Calculations on tetragonal TiSi2N4 in P4122 with r²SCAN yield a formation energy per atom of -1.17 eV atom⁻¹.